DFT results

- isolated Ta_ad on W(110) (biaxial tension, ε = 3%): r2SCAN+rVV10 (remark: not checked against measurements) hopping diffusion barrier in the easiest direction 0.798 eV
- biaxially strained (−3.0%) clean Si(001)-(2×1), neutral Ga atom on Si's site, lateral cell area of 2.22 nm²: HSE06-D3(BJ)//r2SCAN+rVV10 (remark: r2SCAN+rVV10 missed its lab check; its electronic state is in doubt; may include the trapping of the dopant's carrier) segregation energy from the ninth atomic layer to the top atomic layer (negative if favourable) -1.24 eV, segregation energy from the ninth atomic layer to the second atomic layer (negative if favourable) -0.60 eV, segregation energy from the ninth atomic layer to the third atomic layer (between the dimer rows) (negative if favourable) -0.26 eV, segregation energy from the ninth atomic layer to the third atomic layer (under a dimer row) (negative if favourable) -0.59 eV, segregation energy from the ninth atomic layer to the fourth atomic layer (between the dimer rows) (negative if favourable) -0.18 eV, segregation energy from the ninth atomic layer to the fourth atomic layer (under a dimer row) (negative if favourable) -0.22 eV
- H-saturated Si(100)-(2×1) dimer surface, one H per dimer atom, reaction Si-H* + CoCp(CO)2 → Si-Co(CO)2* + CpH (ligand exchange on a hydrogen-ended surface), lateral cell area of 1.18 nm²: r2SCAN+rVV10 (remark: not checked against measurements; the saddle covers only part of the step) activation barrier (from the adsorbed state) 1.32 eV, transition-state energy (relative to the separated reactants) 0.90 eV, reverse barrier (from the adsorbed products) 1.61 eV, overall barrier (largest rise from any state to a later one, desorption included) 1.32 eV
- a shorted capacitor of polar (Pca21) Hf0.5Zr0.5O2 (001) between O-ended IrO2(100) electrodes, 8 cation planes thick, ordered alloy, rutile IrO2 strained to fit the film, abrupt single-domain model, polarization counted from cubic fluorite, with 1 O added for each outermost cation at its top interface: spin-polarized r2SCAN+rVV10 on geometries relaxed without spin (remark: not checked against measurements) energy difference between the polarities (polarized up minus down) -0.95 J/m²
- rocksalt-structured ZnO with substitutional Zr (2.08% of cation sites) and charge-compensating cation vacancies (2.08% of cation sites), unstressed, disorder represented by a single Zn46ZrO48 quasirandom cell: r2SCAN+rVV10 mean Bader charge of Zn 1.34 e, mean Bader charge of Zr 2.63 e, mean Bader charge of O -1.33 e
- Ta [Im-3m], randomly placed Ni atoms on Ta sites, 3.0 per 100 lattice sites: DFT (PBEsol) typical distance from Ni to the nearest Ni 4.70 Å, typical distance from Ni to the nearest Ta 2.77 Å, typical distance from Ta to the nearest Ta 2.81 Å
- reconstructed OH-terminated amorphous SiO2, recoil ejection of Si from the surface, kick along the outward normal to the Si atom and not to its ligands, which has 4 Si-O bonds to the surface or its ligands and lies 2.57 Å below the highest atom, 1.45 nm² cell at 0 K, one trajectory after a recoil of 29.8 eV, the departing fragment being the kicked atoms with any ligands that hung on them, less any that have broken away: r2SCAN molecular dynamics (remark: a learned potential made the glass) force pulling the departing fragment back (at 54.65 fs) 1.66 eV/Å, force pulling the departing fragment back (at 66.2 fs) 1.11 eV/Å, force pulling the departing fragment back (at 78.05 fs) 0.68 eV/Å, force pulling the departing fragment back (at 89.71 fs) 0.40 eV/Å
- a bilayer of GaSe-type GaInS2 (S-In-Ga-S from the bottom) on GaSe-type GaInS2 (S-Ga-In-S from the bottom) in AbbA BccB stacking, sites lettered from the bottom, anions in capitals: HSE06 on r2SCAN+rVV10 geometries (remark: not checked against measurements) calculated band gap 2.48 eV
- antipolar orthorhombic (Pbca) Hf0.5Zr0.5O2 doped with 6.25 cat.% Sr, charge-compensated by oxygen vacancies on 3.12% of the O sites, εxx = εyy = +2% referred to the polar phase's (001) plane, this phase's own lowest-energy orientation, one SQS realization, Hf15Zr15Sr2O62: DFT (PBEsol) (remark: not checked against measurements) shortest edge of the pseudocubic cell 4.948 Å, middle edge of the pseudocubic cell 5.141 Å, longest edge of the pseudocubic cell 5.371 Å
- sinoite (Si2N2O), point defect Cr_Si, total magnetic moment 2 μB for q = 0 and 3 μB for q = -1: HISS (remark: this method missed its lab check) transition level above valence band (0/-1) 3.44 eV, transition level below conduction band (0/-1) 3.99 eV
- non-crystalline InGaZnO4 formed by cooling at 3 kelvin per picosecond, O atom (bonded to 1 In and 3 Zn; 2.48 Å from the defect) at an O vacancy holding one H (charge -1; as H on metal; the missing O was bonded to 2 In and 2 Zn; nearest metals In at 1.7 Å, Zn at 1.9 Å, In at 2.1 Å, Zn at 2.4 Å and Ga at 3.4 Å): LAK on r2SCAN geometries (remark: such values missed their lab check; a learned potential made the glass; it may ionize in a larger cell; metals trap two of the electrons, and in HSE06 such forms are almost never as stable as charge +1) quadrupole coupling C_Q of ¹⁷O -3.28 MHz
- freestanding (100)-oriented HfO2 thin film 6 cation layers thick, cut from the ferroelectric orthorhombic Pca2_1 phase, polar c axis, coverage of 2 HCl per 25 Å² on each face: r2SCAN+rVV10 (remark: not checked against measurements; the bare film is only metastable; sensitive to the arrangement of H) change in ionisation energy from the bare film (from the bulk band edge, mean of both faces) 0.77 eV
- Ga-Zn-O in the amorphous phase (Ga:Zn at. ratio 5:1), O atom (neighbours Ga at 1.93 Å (which has 4 O), Ga at 1.95 Å (5 O), Ga at 1.95 Å (3 O), Zn at 2.37 Å (6 O); 2.67 Å from the defect) at an O vacancy (charge 0; the missing O was bonded to 3 Ga; nearest metals Ga at 1.5 Å, Ga at 1.6 Å, Ga at 2.8 Å, Ga at 3.1 Å and Ga at 3.7 Å): r2SCAN ΔSCF (remark: not checked against measurements; a learned potential made the glass) core-level O 1s binding-energy shift (relative to its element's mean in the defect-free film) 0.19 eV
- MgZnSe2 [P-4m2], interstitial Na, an ordered alloy, with the pure elements as reservoirs: r2SCAN+rVV10 with HSE06 band edges (remark: a lower state may be missing; not checked against measurements) formation energy with Fermi level in mid gap -0.40 eV, most stable charge with Fermi level in mid gap 1 e
- clean La2O3(0001) (hexagonal polymorph), etch step *OH + *OH → *O + H2O(g) (H2O forming from OH and a neighbouring OH; once the site has reacted with 2 HCl), 1.20 nm² slab model: HSE06-D3(BJ)//r2SCAN+rVV10 (remark: not checked against measurements; other bonds change too) desorption energy of the gaseous product 0.73 eV
- the gas-phase ligand exchange Si(CH2CH3)(CH3)3 + Zn(C2H5)2 → Si(CH2CH3)2(CH3)2 + Zn(C2H5)(CH3): PBE0-D3(BJ)//ωB97X-D3(BJ) (remark: not checked against measurements) reaction enthalpy at 298 K -9.5 kJ/mol